Simulation summary

rVV10 run on HfSSe (P3m1), at 6 GPa (remark: doubtful: the gap is so narrow that the bands may be crossed or inverted) finished: calculated bandgap = 0.08 eV